Calculated properties

Formula, Symmetry, Case, Functional, Remark, Result
triclinic CuZn3InS5, P1, "substitutional Si impurity at the In site (site 1 of 2), sublattice concentration 1/4", BLYP, "doubtful: the moment doesn't fit the electron count, so bands are partly filled on this k-mesh", M_tot per cell 0.750 Bohr magnetons; largest single-site spin moment (m_max) 0.263 Bohr magnetons
monoclinic Y3Cu4Zn2(010) slab, C2/m, thickness t = 6.4 Å, vdW-DF3-opt2, -, calculated band gap 0.0 eV
monoclinic YSc4AlN6, P2/m, "neutral Sc monovacancy (site 2 of 2), 24-atom simulation cell", DFT-HSE06, "doubtful: the moment doesn't fit the electron count, so bands are partly filled on this k-mesh", calculated largest gap near EF 0.405 eV; calculated energy separation between the highest filled and lowest empty states 0.000 eV; M_tot per cell 2.25 Bohr magnetons; largest single-site spin moment (m_max) 0.538 Bohr magnetons
Ta2W2MoS10, -, two-dimensional (2D) nanosheet, DFT-HSE06, -, conduction band minimum below the vacuum level 5.6 eV
triclinic ordered ZnAs1.25P0.75, P1, -, DFT (LDA), -, harmonic average of the effective mass of holes over crystal directions 0.723 m_e
L12 FePd3, Pm-3m, "(311) surface, 4.6 Å film", AM05, -, D(E) averaged from about 0.2 eV below to about 0.2 eV above EF 0.701 states/eV per atom; largest single-site spin moment (m_max) 3.454 Bohr magnetons
tetragonal Ti2MoCu(110) slab, P4/mmm, thickness t = 4.5 Å, PET-MAD-S 1.6 (machine-learned potential), -, surface energy 2.3 J m-2
BeCdSSe, P3m1, "neutral Be-on-Cd antisite, 36-atom cell, from the pure elements", MS-PBEl, doubtful: it includes the strain energy of another functional's geometry, ΔEf -1.2 eV
monoclinic Pb4SnS3Se2(010) slab, Cm, thickness t = 8.4 Å, vdW-DF-cx, doubtful: it includes the strain energy of another functional's geometry, surface energy 0.5 J m-2
orthorhombic Ba2Sr3Pd, Immm, -, SevenNet-0 (machine-learned potential), -, lowest optical phonon frequency at Γ (imaginary shown as negative) 15.58 cm-1
monoclinic Sn2Ge3STe4, Cm, -, mBJ, -, harmonic average of the effective mass of holes over crystal directions 0.270 m_e; median of the energy distribution of optical transitions 2.223 eV
hexagonal IrRh3Cu3(0001) slab, P63/m, thickness t = 4.3 Å, DFT-PBEsol, -, vacuum work function 5.2 eV
orthorhombic Mg2YAu(001) slab, Cmcm, thickness t = 12.0 Å, DFT (LDA), doubtful: it includes the strain energy of another functional's geometry, surface energy 1.1 J m-2
Pb2TiNbO6, P4/mmm, -, DFT-HSE06, -, calculated band gap 0.0 eV
orthorhombic SrCaMnSe3, Cmcm, "substitutional Ag impurity at the Mn site, sublattice concentration 1/6", TM, not the ground state, calculated largest gap near EF 0.944 eV; calculated energy separation between the highest filled and lowest empty states 0.000 eV
Ca2Pd3Au, R-3m, "neutral Ca vacancy, 24-atom cell, from the pure elements", DFT-PBEsol, -, ΔEf 2.2 eV